Simulation summary

- orthorhombic lead dioxide [Pnma, orthorhombic], W_Pb, on 1 of 8 sublattice sites: HSE06 (remark: doubtful: the cell isn't fully relaxed) density of states within about 0.4 eV of the Fermi level 0.049 states/eV per atom
- rhombohedral Ca2 Lu1 O6 Sb1 (11-20) surface [R-3, rhombohedral], 8.6 Å thin film: PBEsol+D3 (remark: doubtful: it includes the strain energy of another functional's geometry) surface energy 1.57 J/m²
- trigonal Al6 N5 P1 [P31m, trigonal]: HSE06 lattice constant a 5.593 Å, lattice constant c 5.160 Å
- FeTa2O6 [C2/m]: MS-PBEl largest spin moment on one atom 3.634 μB [expt.: FeTa2O6 (P42/mnm): ordered moment 4.08 μB (for Fe)]